Calculated properties

With GGA-PBEsol, we obtain for PbZrO3 (space group R-3) a shear modulus (Hill average) of 24.13 GPa, a Young's modulus (Hill average) of 60.85 GPa, an elastic constant C11 of 170.4 GPa, an elastic constant C12 of 78.43 GPa and an elastic constant C13 of 28.88 GPa.